Relaxed structures from a DFT study of Ga on Si's site next to interstitial H in SiGe (F-43m)

They can include metastable forms and reference structures, such as a clean host or a free molecule. Learned potentials proposed many of the starting structures, and made any amorphous part.

A periodic cell (GaGe108HSi107, charge -2), relaxed in HSE06:
217
Lattice="-0.0001 0 -16.6403 16.6402 0 0.0001 0 -16.6402 0" pbc="T T T"
Ge 2.773 -13.866 -16.636
Ge 5.546 -11.093 -16.636
Ge 16.638 -11.091 -16.633
Ge 2.771 -8.318 -16.633
Ge 13.865 -8.319 -16.637
Ge -0.001 -5.545 -16.637
Si 1.385 -15.257 -15.255
Si 6.935 -15.256 -15.256
Si 12.494 -15.258 -15.268
Si 9.72 -12.481 -15.264
Si 15.244 -12.482 -15.258
Si 6.936 -9.706 -15.255
Si 12.48 -9.709 -15.252
Si 4.162 -6.924 -15.258
Si 9.707 -6.934 -15.254
Si 15.254 -6.934 -15.251
Si 1.389 -4.16 -15.252
Si 6.937 -4.174 -15.268
Si 12.479 -4.159 -15.253
Si 4.161 -1.399 -15.264
Si 9.704 -1.384 -15.26
Si 15.254 -1.387 -15.254
Si 4.16 -12.48 -15.247
Si 1.39 -9.71 -15.243
Ge 5.549 -13.869 -13.86
Ge 11.113 -13.875 -13.887
Ge 16.63 -13.864 -13.875
Ge 2.777 -11.097 -13.852
Ge 8.333 -11.098 -13.882
Ge 13.866 -11.094 -13.863
Ge 0 -8.32 -13.86
Ge 5.544 -8.31 -13.875
Ge 11.093 -8.323 -13.866
Ge 2.774 -5.546 -13.863
Ge 8.322 -5.549 -13.869
Ge 13.866 -5.546 -13.866
Ge 0.003 -2.773 -13.866
Ge 5.555 -2.793 -13.887
Ge 11.091 -2.77 -13.865
Ge 2.778 -0.013 -13.882
Ge 8.321 -0.001 -13.869
Ge 13.869 -0.002 -13.869
Si 4.133 -15.257 -12.494
Si 9.727 -15.261 -12.5
Si 15.252 -15.257 -12.48
Si 1.383 -12.5 -12.483
Si 6.937 -12.454 -12.494
Si 12.481 -12.483 -12.482
Si 4.18 -9.703 -12.483
Si 9.704 -9.711 -12.479
Si 15.256 -9.713 -12.474
Si 1.393 -6.936 -12.474
Si 6.936 -6.932 -12.48
Si 12.482 -6.935 -12.481
Si 4.163 -4.161 -12.482
Si 9.705 -4.166 -12.48
Si 15.255 -4.162 -12.481
Si 1.391 -1.384 -12.479
Si 6.941 -1.407 -12.5
Si 12.487 -1.385 -12.48
Ge 8.373 -13.84 -11.16
Ge 5.52 -0.053 -11.16
Ge 2.756 -13.89 -11.109
Ge 13.868 -13.867 -11.094
Ge 0.01 -11.095 -11.089
Ge 5.57 -11.076 -11.109
Ge 11.092 -11.097 -11.093
Ge 2.775 -8.33 -11.089
Ge 8.331 -8.311 -11.089
Ge 13.866 -8.321 -11.093
Ge 0 -5.546 -11.093
Ge 5.547 -5.548 -11.094
Ge 11.1 -5.545 -11.096
Ge 2.777 -2.772 -11.093
Ge 8.323 -2.777 -11.098
Ge 13.865 -2.779 -11.096
Ge 11.097 -0.002 -11.098
Ge 16.631 -0.011 -11.089
Si 7.226 -15.546 -9.999
Si 1.38 -15.259 -9.723
Si 12.485 -15.259 -9.713
Si 9.7 -12.474 -9.702
Si 15.256 -12.479 -9.707
Ga 4.1 -12.42 -9.741
Si 1.362 -9.683 -9.685
Si 6.939 -9.7 -9.723
Si 12.48 -9.71 -9.708
Si 4.159 -6.935 -9.707
Si 9.713 -6.924 -9.709
Si 15.241 -6.921 -9.706
Si 1.39 -4.16 -9.708
Si 6.939 -4.165 -9.713
Si 12.494 -4.174 -9.711
Si 4.153 -1.38 -9.702
Si 9.738 -1.418 -9.721
Si 15.244 -1.393 -9.709
H 6.335 -14.656 -8.98
Ge 2.775 -16.622 -8.32
Ge 0.007 -13.863 -8.32
Ge 11.091 -13.871 -8.326
Ge 2.732 -11.052 -8.299
Ge 8.302 -11.095 -8.32
Ge 13.866 -11.095 -8.32
Ge 5.543 -8.327 -8.32
Ge 11.089 -8.322 -8.32
Ge 16.618 -8.297 -8.321
Ge 2.775 -5.546 -8.32
Ge 8.321 -5.547 -8.32
Ge 13.866 -5.545 -8.319
Ge 0.002 -2.769 -8.32
Ge 5.551 -2.771 -8.326
Ge 11.116 -2.796 -8.327
Ge 8.391 -0.071 -8.31
Ge 13.867 0 -8.32
Ge 5.324 -13.644 -8.071
Si 4.117 -15.265 -6.853
Si 9.704 -15.252 -6.929
Si 15.254 -15.249 -6.936
Si 1.374 -12.457 -6.925
Si 12.475 -12.481 -6.935
Si 6.945 -12.437 -6.853
Si 4.137 -9.694 -6.925
Si 9.697 -9.712 -6.934
Si 15.249 -9.703 -6.931
Si 1.383 -6.929 -6.931
Si 6.929 -6.934 -6.936
Si 12.477 -6.933 -6.934
Si 4.161 -4.155 -6.935
Si 9.71 -4.162 -6.935
Si 15.253 -4.157 -6.934
Si 1.392 -1.377 -6.934
Si 6.932 -1.384 -6.929
Si 12.482 -1.39 -6.935
Ge 8.321 -2.774 -5.551
Ge 11.094 -0.001 -5.551
Ge 16.638 -16.636 -5.545
Ge 2.736 -13.855 -5.516
Ge 8.329 -13.868 -5.531
Ge 13.865 -13.867 -5.548
Ge 5.535 -11.056 -5.516
Ge 11.088 -11.094 -5.548
Ge 16.625 -11.095 -5.534
Ge 2.775 -8.304 -5.534
Ge 8.316 -8.318 -5.545
Ge 13.861 -8.318 -5.546
Ge -0.002 -5.541 -5.546
Ge 5.547 -5.544 -5.548
Ge 11.091 -5.546 -5.548
Ge 2.774 -2.768 -5.548
Ge 13.866 -2.771 -5.548
Ge 5.548 -0.009 -5.531
Si 6.934 -15.254 -4.157
Si 12.479 -15.255 -4.164
Si 4.154 -12.474 -4.153
Si 9.711 -12.478 -4.152
Si 15.24 -12.477 -4.151
Si 1.384 -9.704 -4.158
Si 12.474 -9.705 -4.16
Si 4.157 -6.92 -4.151
Si 9.704 -6.931 -4.162
Si 15.251 -6.931 -4.16
Si 1.385 -4.154 -4.16
Si 6.935 -4.159 -4.164
Si 12.479 -4.159 -4.163
Si 4.158 -1.391 -4.152
Si 9.703 -1.383 -4.167
Si 15.251 -1.384 -4.162
Si 1.364 -15.248 -4.137
Si 6.928 -9.684 -4.137
Ge 2.77 -16.638 -2.77
Ge 5.544 -13.864 -2.769
Ge 11.095 -13.868 -2.77
Ge 16.623 -13.863 -2.757
Ge 2.77 -11.09 -2.765
Ge 8.318 -11.09 -2.77
Ge 13.858 -11.091 -2.769
Ge 5.543 -8.303 -2.757
Ge 11.089 -8.317 -2.773
Ge 16.638 -8.318 -2.771
Ge 2.771 -5.538 -2.769
Ge 8.32 -5.544 -2.774
Ge 13.865 -5.544 -2.773
Ge 5.548 -2.774 -2.77
Ge 11.091 -2.771 -2.777
Ge 16.638 -2.768 -2.773
Ge 8.32 0 -2.772
Ge 13.864 0.001 -2.774
Si 4.158 -15.253 -1.383
Si 9.706 -15.255 -1.382
Si 15.246 -15.255 -1.381
Si 1.382 -12.478 -1.38
Si 6.933 -12.478 -1.383
Si 12.478 -12.481 -1.386
Si 4.158 -9.702 -1.38
Si 9.706 -9.706 -1.385
Si 15.252 -9.706 -1.384
Si 1.386 -6.931 -1.384
Si 6.935 -6.926 -1.381
Si 12.479 -6.933 -1.386
Si 4.161 -4.158 -1.387
Si 9.707 -4.16 -1.388
Si 15.253 -4.159 -1.386
Si 1.386 -1.386 -1.385
Si 6.935 -1.386 -1.382
Si 12.48 -1.387 -1.387
Ge 8.321 -13.867 0.001
Ge 13.865 -13.867 -0.006
Ge 11.096 -11.093 -0.004
Ge 8.32 -8.318 0
Ge 5.547 -5.545 -0.006
Ge 11.093 -5.546 0.001
Ge 2.773 -2.776 -0.004
Ge 8.322 -2.775 -0.001
Ge 13.866 -2.772 0.001
Ge 5.547 -0.001 0.001
Ge 11.095 -0.002 -0.001
Ge 16.638 0 0

A periodic cell (GaGe108HSi107, charge -1, net moment 1 μB), relaxed in HSE06:
217
Lattice="-0.0001 0 -16.6403 16.6402 0 0.0001 0 -16.6402 0" pbc="T T T"
Ge 11.093 -11.096 -16.639
Ge 8.325 -8.32 -16.632
Ge 13.869 -8.32 -16.639
Ge 11.094 -5.552 -16.632
Ge 5.552 -5.547 -16.636
Ge 8.32 -2.779 -16.636
Si 1.387 -15.254 -15.257
Si 6.931 -15.256 -15.254
Si 12.479 -15.263 -15.264
Si 4.157 -12.48 -15.256
Si 9.697 -12.488 -15.265
Si 15.254 -12.481 -15.253
Si 1.396 -9.706 -15.264
Si 6.919 -9.71 -15.266
Si 12.478 -9.705 -15.251
Si 4.161 -6.935 -15.255
Si 15.261 -6.924 -15.265
Si 1.388 -4.158 -15.254
Si 12.483 -4.146 -15.266
Si 4.164 -1.391 -15.252
Si 9.708 -1.388 -15.255
Si 15.253 -1.384 -15.256
Si 9.719 -6.946 -15.234
Si 6.945 -4.172 -15.243
Ge 0.001 -13.869 -13.868
Ge 5.543 -13.87 -13.869
Ge 11.087 -13.882 -13.886
Ge 2.774 -11.092 -13.868
Ge 8.306 -11.102 -13.894
Ge 13.867 -11.094 -13.867
Ge 0.015 -8.314 -13.886
Ge 5.546 -8.317 -13.869
Ge 2.778 -5.544 -13.868
Ge 13.875 -5.532 -13.894
Ge 0.002 -2.77 -13.869
Ge 5.553 -2.78 -13.865
Ge 11.09 -2.773 -13.869
Ge 2.775 -0.002 -13.87
Ge 8.317 -0.005 -13.868
Ge 13.865 -0.001 -13.868
Ge 11.108 -8.335 -13.835
Ge 8.332 -5.558 -13.847
Si 4.162 -15.259 -12.482
Si 9.705 -15.259 -12.483
Si 15.26 -15.26 -12.482
Si 1.393 -12.486 -12.482
Si 6.928 -12.481 -12.488
Si 12.488 -12.518 -12.501
Si 4.164 -9.709 -12.481
Si 9.686 -9.75 -12.493
Si 15.291 -9.715 -12.502
Si 6.95 -6.967 -12.47
Si 1.392 -6.932 -12.483
Si 12.523 -6.913 -12.493
Si 4.172 -4.169 -12.475
Si 9.74 -4.177 -12.47
Si 15.254 -4.155 -12.488
Si 1.392 -1.389 -12.482
Si 6.942 -1.399 -12.475
Si 12.482 -1.391 -12.481
Ge 2.774 -13.874 -11.095
Ge 8.306 -13.878 -11.1
Ge 13.872 -13.878 -11.097
Ge 11.056 -11.191 -11.139
Ge 0.011 -11.099 -11.097
Ge 5.538 -11.106 -11.089
Ge 8.338 -8.353 -11.09
Ge 2.779 -8.318 -11.094
Ge 13.964 -8.283 -11.139
Ge 5.566 -5.555 -11.09
Ge 11.126 -5.565 -11.09
Ge 0.011 -5.533 -11.1
Ge 2.782 -2.773 -11.096
Ge 8.328 -2.793 -11.09
Ge 13.879 -2.765 -11.089
Ge 0.007 -0.001 -11.095
Ge 5.546 -0.008 -11.096
Ge 11.091 -0.005 -11.094
H 11.315 -8.542 -10.906
Si 12.204 -9.43 -9.984
Si 6.926 -15.261 -9.709
Si 12.477 -15.256 -9.708
Si 1.37 -15.237 -9.711
Si 4.153 -12.488 -9.709
Si 9.69 -12.511 -9.698
Si 15.219 -12.446 -9.717
Si 1.389 -9.704 -9.709
Si 6.93 -9.714 -9.726
Si 4.168 -6.934 -9.706
Ga 9.691 -6.918 -9.662
Si 15.284 -6.917 -9.698
Si 1.394 -4.153 -9.709
Si 12.487 -4.157 -9.726
Si 6.912 -4.139 -9.686
Si 4.141 -1.368 -9.706
Si 9.707 -1.395 -9.706
Si 15.261 -1.38 -9.709
Ge 13.804 -11.031 -8.367
Ge 2.755 -16.622 -8.322
Ge 5.547 -13.866 -8.32
Ge 11.088 -13.878 -8.314
Ge 16.617 -13.844 -8.327
Ge 2.776 -11.09 -8.322
Ge 8.324 -11.085 -8.323
Ge 0.011 -8.315 -8.314
Ge 5.561 -8.318 -8.322
Ge 13.858 -5.551 -8.322
Ge 2.778 -5.545 -8.322
Ge 8.279 -5.506 -8.297
Ge -0.001 -2.774 -8.32
Ge 11.092 -2.788 -8.322
Ge 5.523 -2.75 -8.324
Ge 8.318 -0.004 -8.322
Ge 13.864 -0.003 -8.322
Ge 11.069 -8.296 -8.2
Si 12.464 -12.453 -6.955
Si 15.226 -9.69 -6.955
Si 9.703 -15.262 -6.928
Si 4.155 -15.249 -6.935
Si 15.244 -15.244 -6.941
Si 1.377 -12.471 -6.941
Si 6.94 -12.477 -6.938
Si 4.167 -9.702 -6.938
Si 9.709 -9.727 -6.892
Si 1.395 -6.93 -6.928
Si 6.922 -6.908 -6.925
Si 12.5 -6.936 -6.892
Si 4.158 -4.155 -6.932
Si 15.25 -4.167 -6.938
Si 9.681 -4.149 -6.925
Si 1.382 -1.382 -6.935
Si 6.928 -1.385 -6.932
Si 12.475 -1.393 -6.938
Ge 16.634 -16.633 -5.552
Ge 2.766 -13.861 -5.552
Ge 13.859 -13.849 -5.564
Ge 16.622 -11.086 -5.564
Ge 5.542 -16.637 -5.548
Ge 8.318 -13.869 -5.545
Ge 5.549 -11.092 -5.55
Ge 11.084 -11.114 -5.519
Ge 2.78 -8.319 -5.545
Ge 8.309 -8.313 -5.547
Ge 13.887 -8.311 -5.519
Ge 0.002 -5.545 -5.545
Ge 5.532 -5.549 -5.534
Ge 11.086 -5.536 -5.547
Ge 2.77 -2.769 -5.548
Ge 8.322 -2.759 -5.534
Ge 13.865 -2.776 -5.55
Ge 11.092 -0.006 -5.545
Si 6.929 -15.254 -4.16
Si 1.383 -15.25 -4.165
Si 12.475 -15.244 -4.172
Si 4.156 -12.477 -4.167
Si 15.245 -12.472 -4.168
Si 1.377 -9.702 -4.172
Si 6.931 -9.702 -4.159
Si 12.48 -9.706 -4.158
Si 9.705 -6.932 -4.162
Si 1.387 -4.156 -4.16
Si 6.931 -4.158 -4.161
Si 12.475 -4.158 -4.159
Si 4.159 -1.385 -4.16
Si 15.25 -1.383 -4.167
Si 9.703 -12.496 -4.141
Si 4.153 -6.93 -4.147
Si 15.27 -6.929 -4.141
Si 9.703 -1.38 -4.147
Ge 2.771 -16.638 -2.776
Ge 8.316 -16.637 -2.768
Ge 13.865 -16.631 -2.785
Ge 5.542 -13.865 -2.777
Ge 11.092 -13.876 -2.763
Ge 16.636 -13.862 -2.781
Ge 2.764 -11.091 -2.785
Ge 8.316 -11.092 -2.772
Ge 13.864 -11.091 -2.77
Ge 0.009 -8.319 -2.764
Ge 5.547 -8.318 -2.769
Ge 11.092 -8.318 -2.772
Ge 2.77 -5.543 -2.768
Ge 8.319 -5.546 -2.774
Ge 13.865 -5.543 -2.771
Ge 5.546 -2.773 -2.772
Ge 11.091 -2.774 -2.769
Ge 16.638 -2.768 -2.777
Si 4.159 -15.254 -1.388
Si 9.704 -15.26 -1.383
Si 15.252 -15.251 -1.393
Si 1.384 -12.478 -1.393
Si 6.928 -12.48 -1.389
Si 12.479 -12.482 -1.385
Si 4.154 -9.707 -1.397
Si 9.707 -9.707 -1.385
Si 15.255 -9.706 -1.385
Si 1.393 -6.931 -1.383
Si 6.938 -6.934 -1.382
Si 12.48 -6.933 -1.384
Si 4.163 -4.16 -1.384
Si 9.707 -4.165 -1.382
Si 15.254 -4.155 -1.389
Si 1.386 -1.386 -1.388
Si 6.933 -1.39 -1.384
Si 12.48 -1.38 -1.397
Ge -0.001 -16.638 -0.004
Ge 2.771 -13.866 -0.004
Ge 8.316 -13.873 -0.007
Ge 13.867 -13.868 -0.001
Ge 0.001 -11.094 -0.001
Ge 5.536 -11.094 -0.01
Ge 2.78 -8.318 -0.005
Ge 0.006 -5.543 -0.007
Ge 2.775 -2.772 0
Ge 13.867 -2.762 -0.01
Ge 5.546 -0.002 0
Ge 11.091 -0.007 -0.005
